Computed values

When the (110) surface of tetragonal CuNiSc (space group I4mm) (9.0 Å film) is calculated with PBEsol, the density of states within about 0.2 eV of the Fermi level is 0.742 states/eV per atom. We ran HSE12s+SOC on CoNiInSb (space group P21) and found that its density of states within about 0.2 eV of the Fermi level is 0.373 states/eV per atom. When the (11-20) surface of Y4PtZn2Al (space group R-3m) (9.9 Å film) is calculated with r2SCAN+SOC, the density of states within about 0.2 eV of the Fermi level is 0.690 states/eV per atom. We ran r2SCAN+rVV10 on the (001) surface of monoclinic Hf2MgS4 (space group C2/m) (11.0 Å film) (remark: doubtful) and found that its density of states within about 0.2 eV of the Fermi level is 0.409 states/eV per atom. We ran optPBE-vdW on the (100) surface of monoclinic SnPt5 (space group C2/m) (16.7 Å film) and found that its density of states within about 0.2 eV of the Fermi level is 0.966 states/eV per atom. When an ultrathin sheet of monoclinic FeNbSe2 (space group P2_1/c) (1 layer) is calculated with LDA, the density of states within about 0.2 eV of the Fermi level is 0.532 states/eV per atom, the spin polarisation near the Fermi level is -8.75 % and the largest spin moment on one atom is 1.914 μB. When the (110) surface of tetragonal Pd5Fe4 (space group I4/mmm) (11.3 Å film) is calculated with PBEsol, the density of states within about 0.2 eV of the Fermi level is 0.983 states/eV per atom, the spin polarisation near the Fermi level is -68.70 % and the largest spin moment on one atom is 3.177 μB. When tetragonal In3Sc2 (space group P4/m) is calculated with r2SCAN+SOC, the density of states within about 0.2 eV of the Fermi level is 0.646 states/eV per atom. We ran r2SCAN on the (100) surface of tetragonal PdPtCo2 (space group P4/nmm) (5.3 Å film) and found that its density of states within about 0.2 eV of the Fermi level is 0.814 states/eV per atom, its spin polarisation near the Fermi level is -60.08 % and its largest spin moment on one atom is 2.180 μB. We ran PBEsol on the (11-20) surface of hexagonal ZnPtSr (space group P-6m2) (8.6 Å film) (remark: doubtful) and found that its density of states within about 0.2 eV of the Fermi level is 0.442 states/eV per atom. We ran LDA on Pt4NiAg (space group P4/mmm) and found that its density of states within about 0.2 eV of the Fermi level is 1.293 states/eV per atom, its spin polarisation near the Fermi level is -12.99 % and its largest spin moment on one atom is 0.634 μB. We ran HSE06 on the (110) surface of orthorhombic ordered SnS0.5SeTe0.5 (space group Imm2) (16.3 Å film) and found that its density of states within about 0.2 eV of the Fermi level is 0.181 states/eV per atom. We ran r2SCAN+rVV10 on an ultrathin sheet of monoclinic ScTeSe4 (space group C2/m) (2 layers) and found that its density of states within about 0.2 eV of the Fermi level is 0.503 states/eV per atom. We ran r2SCAN on the (001) surface of monoclinic Bi2In3Ca (space group C2/c) (13.2 Å film) and found that its density of states within about 0.2 eV of the Fermi level is 0.307 states/eV per atom. We ran HISS on monoclinic Ni3Si4 (space group C2/m) and found that its density of states within about 0.2 eV of the Fermi level is 0.240 states/eV per atom. When trigonal Ni3PdGeSi (space group P3m1) is calculated with AM05, the density of states within about 0.2 eV of the Fermi level is 0.569 states/eV per atom.